Simulation summary

At the mTASK level, a Mg atom occupying a Co lattice site in CoNiSi [Pnma, no. 62] (1 in 8) shows a D(E) averaged from about 0.4 eV below to about 0.4 eV above EF of 0.580 states/eV per atom.